Simulation summary

Hg₄ZnTe₅ in I4̄m2, (110) plane strained biaxially by +2.25% by AM05 → strain energy per atom 4.305 meV per atom, mean in-plane stress σ_∥ (positive = tensile) 0.878 GPa
WMo in Cmmm, (010) plane strained biaxially by +0.75% by PET-OMAD-S (machine-learned potential) → strain energy per atom 2.287 meV per atom, mean in-plane stress σ_∥ (positive = tensile) 3.062 GPa
Ga2AlN3 in Immm, -2% uniaxial strain along [100] by PBEsol → strain energy per atom 5.183 meV per atom, tension-positive uniaxial stress -9.310 GPa
VNbO4 in Cmmm, +3.6% biaxial strain in the (001) plane, other dimensions held by MACE-MPA-0 (machine-learned potential) → strain energy per atom 30.25 meV per atom, mean in-plane stress σ_∥ (positive = tensile) 10.71 GPa
ScInO₃ in R3c, (101̄0) plane strained biaxially by -0.5% by r2SCAN → strain energy per atom 0.516 meV per atom, mean in-plane stress σ_∥ (positive = tensile) -1.359 GPa
GeSi₂O₆ in C222, +2% uniaxial strain parallel to [001] by rigid-ion Morse (force field) → strain energy per atom 1.654 meV per atom, tension-positive uniaxial stress 1.837 GPa
W3MoO12 in P4, +1.5% biaxial strain in the (001) plane, other dimensions held by MACE-MPA-0 (machine-learned potential) → strain energy per atom 4.977 meV per atom, mean in-plane stress σ_∥ (positive = tensile) 4.826 GPa
Sn₃Ge₄Te₇ in C2/m, (010) plane strained biaxially by +1.5% by PBE → strain energy per atom 3.712 meV per atom, mean in-plane stress σ_∥ (positive = tensile) 1.348 GPa
CuInSe₂ in P3m1, (0001) plane strained biaxially by +2% by PET-MAD-S 1.6 (machine-learned potential) → strain energy per atom 6.958 meV per atom, mean in-plane stress σ_∥ (positive = tensile) 2.184 GPa
Ge₃Si₃N₈ in Cc, (100) plane strained biaxially by -1.5% by PBEsol → strain energy per atom 6.554 meV per atom, mean in-plane stress σ_∥ (positive = tensile) -6.002 GPa
GeSi₃O₈ in Immm, -3% uniaxial strain parallel to [010] by PET-OMat-S (machine-learned potential) → strain energy per atom 12.02 meV per atom, tension-positive uniaxial stress -15.81 GPa
Ba₄Hf₃ZrO₁₀S₂ in P4mm, (001) plane strained biaxially by +2% by PBE (remark: doubtful) → strain energy per atom 12.28 meV per atom
MnCd₃ in P4/mmm, [100]–[001] shear strain: +1.5% by MACE-MPA-0 (machine-learned potential) (remark: doubtful: it relaxed to a cell whose proportions differ from the given one's by over 8%) → strain energy per atom 0.387 meV per atom, shear stress component 0.415 GPa
Sn₂Si₃Ge₅ in I4̄m2, (100) plane strained biaxially by +3% by WC → strain energy per atom 17.34 meV per atom, mean in-plane stress σ_∥ (positive = tensile) 3.465 GPa
InGa₂AlSb₄ in Pmm2, -0.5% uniaxial strain parallel to [100] by PET-OMAD-S (machine-learned potential) → strain energy per atom 0.162 meV per atom, tension-positive uniaxial stress -0.337 GPa
WS₂, free-standing 2D crystal, +1% equibiaxial in-plane strain by PBE → strain energy per atom 3.186 meV per atom, mean normal membrane stress (tension positive) 1.701 N/m
W₂S₃Se in P3̄m1, (0001) plane strained biaxially by +1.2% by PBE+D3(BJ) → strain energy per atom 4.486 meV per atom, mean in-plane stress σ_∥ (positive = tensile) 3.256 GPa
Ru₄IrCu₃Al₆ in Amm2, (001) plane strained biaxially by +1.5% by PET-MAD-S 1.6 (machine-learned potential) → strain energy per atom 6.319 meV per atom, mean in-plane stress σ_∥ (positive = tensile) 5.016 GPa
tetragonal PbTiO₃ in P4mm, +0.8% uniaxial strain parallel to [110] by PBEsol → strain energy per atom 0.503 meV per atom, tension-positive uniaxial stress 1.412 GPa
NaCdSb in Pnma, (100) plane strained biaxially by +2.4% by r2SCAN+D3(BJ) → strain energy per atom 8.361 meV per atom, mean in-plane stress σ_∥ (positive = tensile) 2.026 GPa
WMoS₂Te₂ in P3m1, -0.8% uniaxial strain parallel to [11̄00] by rev-vdW-DF2 → strain energy per atom 0.797 meV per atom, tension-positive uniaxial stress -1.372 GPa
SnSiO₄ in P2₁, +1.2% uniaxial strain parallel to [100] by MACE-MPA-0 (machine-learned potential) → strain energy per atom 0.356 meV per atom, tension-positive uniaxial stress 0.622 GPa
HfZrN₂ in P3̄m1, +1.5% uniaxial strain parallel to [112̄0] by MACE-MPA-0 (machine-learned potential) → strain energy per atom 3.256 meV per atom, tension-positive uniaxial stress 5.770 GPa
WMo₃S₂Se₆ in Cm, biaxially strained by -4.5% in the (100) plane, cell otherwise fixed by PBE+D3(BJ) → strain energy per atom 64.83 meV per atom, mean in-plane stress σ_∥ (positive = tensile) -13.25 GPa
α-Li₂O, (111) plane strained biaxially by +0.8% by r2SCAN → strain energy per atom 0.580 meV per atom, mean in-plane stress σ_∥ (positive = tensile) 1.553 GPa
YGaAl₄N₆ in Cm, (001) plane strained biaxially by -0.5% by PBE → strain energy per atom 0.653 meV per atom, mean in-plane stress σ_∥ (positive = tensile) -1.671 GPa
Al₅P₂As₃ in I4̄m2, +2% [100] uniaxial strain, lateral dimensions fixed by GFN1-xTB (tight binding) → strain energy per atom 3.071 meV per atom, tension-positive uniaxial stress 2.232 GPa
FeNiB in Amm2, +1.5% uniaxial strain parallel to [001] by MACE-MPA-0 (machine-learned potential) → strain energy per atom 2.127 meV per atom, tension-positive uniaxial stress 4.977 GPa
LiAgGeO3 in Pmm2, +0.5% uniaxial strain along [001] by PBE → strain energy per atom -0.047 meV per atom, tension-positive uniaxial stress 0.090 GPa
Ba2TiSi2O8 in P4bm, +4.5% biaxial strain in the (001) plane by r2SCAN (remark: doubtful) → strain energy per atom 40.82 meV per atom
Ru₃Co₃Ni in R3m, -1.5% uniaxial strain parallel to [0001] by MACE-MPA-0 (machine-learned potential) → strain energy per atom 3.162 meV per atom, tension-positive uniaxial stress -5.437 GPa
NaLiTa₂O₄ in P3̄m1, (0001) plane strained biaxially by -0.8% by PBE → strain energy per atom 2.313 meV per atom, mean in-plane stress σ_∥ (positive = tensile) -4.152 GPa